Simulation summary

Formula; Space group; Method; Mean Si-site bond distance (CN = 4) [angstrom]
IrCoSi2; P21; PBE; 2.427